[HSE06@PBE] GaIn₃Se₃S, freestanding sheet, -1.2% in-plane biaxial strain (remark: doubtful): electron affinity = 3.98 eV
[LDA] ZrS₂ (Fm3̄m) (remark: doubtful): density of states within about 0.2 eV of the Fermi level = 0.267 states/eV per atom
[r2SCAN] ZrN (I4/mmm), at a pressure of 10 GPa: density of states within about 0.4 eV of the Fermi level = 0.293 states/eV per atom
[LDA] AgScI₄ (P2/m) (remark: without LO-TO splitting): highest zone-center phonon = 239 cm⁻¹
[PBE] TaHfSi₂ (Pmmm): volume = 16.7 Å³ per atom
[PW91] BiIn₃ (Fm3̄m), lattice parameters set to Li₃Bi values (remark: doubtful): density of states within about 0.2 eV of the Fermi level = 0.510 states/eV per atom, mean Fermi velocity = 11.10 10⁵ m/s
[PBE+D3(BJ)] Sb₂OSeTe (R3m): density = 6.674 g/cm³, mean distance to the nearest neighbour = 2.685 Å, lattice constant a = 3.890 Å, lattice constant c = 26.55 Å, mean distance from the Sb site to its first shell of neighbours = 2.728 Å
[PBEsol] Cd2Zn3S5 (R3m), -3% biaxial strain in the (11-20) plane, other dimensions held: electron effective mass = 0.16 electron masses